DFT results

| compound | space group | system | theory | conduction band minimum below the vacuum level [eV] |
|---|---|---|---|---|
| Sn₅MgTe₆(101̄) surface | C2/m, no. 12 | Te-terminated, with MgSn₅Te₄ beneath, from the bulk band edges | r2SCAN+rVV10 | 3.77 |
| SnPtTe(110) surface | P2₁3, no. 198 | terminated by 2 Te, with Pt₂SnTe beneath, from the bulk band edges | r2SCAN meta-GGA | 5.11 |
| Zr₂MgO₅(001) surface | Cmcm, no. 63 | MgO-terminated, with O beneath, from the bulk band edges | HSE06 hybrid DFT | 0.74 |
| Pd₂MnO₆(0001) surface | P3̄1m, no. 162 | terminated by 3 O, with MnPd₂ beneath, from the bulk band edges | r2SCAN+rVV10 | 6.69 |
| K₂PO₃F(100) surface | Pnma, no. 62 | K-terminated, with F beneath, from the bulk band edges | HSE06 hybrid DFT | -0.77 |
| ZrPbO₃(100) surface | Amm2, no. 38 | terminated by a half layer of PbO, with ZrO₂ beneath, from the bulk band edges | r2SCAN meta-GGA | 2.74 |
| hexagonal GeSb2Te4 | R-3m | (0001) surface, ending in Te over Sb, from the bulk band edges | HSE06 hybrid DFT | 4.13 |
| LuCuO2 | R-3m | (01-12) surface, ending in O over LuCu, from the bulk band edges | r2SCAN meta-GGA | 2.12 |
| MoN₂(101̄2) surface | P6̄m2, no. 187 | MoN-terminated, with N beneath, from the bulk band edges | r2SCAN meta-GGA | 3.13 |
| GeO(120) surface | Pca2₁, no. 29 | Ge-terminated, with O beneath, from the bulk band edges | HSE06 hybrid DFT | 2.58 |
| MgCa₃Te₄(110) surface | P4/mmm, no. 123 | MgCa3Te4-terminated, with MgCa3Te4 beneath, from the bulk band edges | HSE06 hybrid DFT | 2.77 |
| SnCd₂GeP₄(001) surface | I4̄, no. 82 | terminated by a half layer of P, with CdSn beneath, from the bulk band edges | r2SCAN meta-GGA | 4.37 |